Simulation summary

Crystal & Symmetry & Theory & Formation energy [eV per atom] \\
\hline
AgBiSn₂Se₄ (silver bismuth tin selenide) & C2/m & r2SCAN+rVV10 & -0.4 \\
RhSBr & Pmmn & optB86b-vdW & -0.5 \\
CsCaLaTe₃ (cesium calcium lanthanum telluride) & Cmcm & DFT (PBE) & -1.4 \\
BeFeF₄ (beryllium iron fluoride) & I4₁/amd & r2SCAN meta-GGA & -2.9 \\
SrHgO₂ (strontium mercury oxide) & P2/c & r2SCAN meta-GGA & -1.8 \\
CuMnCrO4 & P4122 & r2SCAN+U & -1.8 \\
RbCo₂F₆ (rubidium cobalt fluoride) & F4̄3m & r2SCAN+U & -2.4 \\
BiGeF₅ & P2₁ & DFT (PBE) & -2.3 \\
AgPb₂(PO₄)₂ & P1̄ & r2SCAN meta-GGA & -1.8 \\
InVMoO7 & R-3 & r2SCAN meta-GGA & -2.2 \\
ReB2-type WB₂ & P6₃/mmc & DFT (PBE) & -0.4 \\
CsAgBr3 & I4/mmm & HSEsol & -1.0 \\